Computed values

| crystal | symmetry | observed | method | remark | E_form [eV per atom] |
|---|---|---|---|---|---|
| cementite-type Cr3C | - | - | MS-PBEl | doubtful: it includes the strain energy of another functional's geometry | 0.08 |
| PdCo3 | P-6m2 | - | GGA-PBEsol | - | 0.09 |
| LuYH2O2S2 | Pm | - | r²SCAN | - | -2.27 |
| InZn2Y2 | P4/mbm | - | r²SCAN | doubtful: it includes the strain energy of another functional's geometry | -0.53 |
| CsO3Cl | R3m | formation enthalpy -395.8 kJ/mol (single crystal, 298 K) | MACE-MPA-0 (machine-learned potential) | - | -0.94 |
| RuCa3O6 | C2/m | - | GGA-PBEsol | - | -2.27 |
| FeMoSc | Imma | - | GGA-PBEsol | - | -0.10 |
| PtNi3Ba2P8 | P-4m2 | - | r²SCAN | - | -0.77 |
| CuAgF6 | P312 | - | PET-MAD-S 1.6 (machine-learned potential) | - | -1.33 |
| NiEr2BaO5 | Immm | - | GGA-PBEsol | - | -2.66 |
| MnCrAs2 | Pmn21 | - | GGA-PBEsol | - | -0.27 |
| LiLaTe2 | R-3m | - | WC | - | -1.35 |
| RhCdH6 | R-3 | - | SevenNet-0 (machine-learned potential) | doubtful: it relaxed to a cell whose proportions differ from the given one's by over 8% | 0.09 |
| NiPt4CrP | P4/mmm | - | r²SCAN | - | -0.37 |
| Pt7Hf | Fm-3m | - | GGA-PBEsol | - | -0.53 |
| Nb2Re7 | P-3m1 | - | TM | - | 0.06 |
| Sc2Sr4C | I41/amd | - | SevenNet-l3i5 (machine-learned potential) | - | 0.43 |
| SnAu2Ni5 | I4/mmm | - | GGA-PBEsol | - | -0.06 |
| TaHfNa2O6 | P4/mmm | - | MACE-MPA-0 (machine-learned potential) | - | -2.71 |
| Ba3Cu4Sb4 | C2/m | - | BEEF-vdW | doubtful: it includes the strain energy of another functional's geometry | -0.59 |
| MnPt4Cu3 | Pmmm | - | BEEF-vdW | doubtful: it includes the strain energy of another functional's geometry | -0.23 |
| Zr2SnP | P63/mmc | - | GGA-PBEsol | - | -1.07 |
| AlAuSc2 | P4/mmm | - | RPA@r2SCAN | - | -0.62 |
| MgSn3S2Se2 | R-3m | - | r2SCAN+rVV10 | doubtful: it includes the strain energy of another functional's geometry | -0.71 |
| Cu4Pd3Rh | I4/mmm | - | MACE-MPA-0 (machine-learned potential) | - | -0.04 |
| As2O3 | R3m | As2O3 (claudetite, P21/c): formation enthalpy -156.2 kcal/mol (single crystal, 298 K) | r2SCAN+D3(BJ) | - | -1.20 |
| HgPb3Se4 | P4/mmm | - | GGA-PBEsol | - | -0.40 |
| GaTlCs2Cl6 | P4/mmm | - | PET-OMAD-S (machine-learned potential) | - | -1.39 |
| ZrMnGe | I4/mmm | - | r²SCAN | - | -0.67 |
| YLaRb2O4 | P2/m | - | HSE | - | -2.75 |
| RhPt6Co4Fe | Pmm2 | - | GGA-PBEsol | - | -0.08 |
| VSc2AsO8 | Amm2 | - | RPA@r2SCAN | - | -2.77 |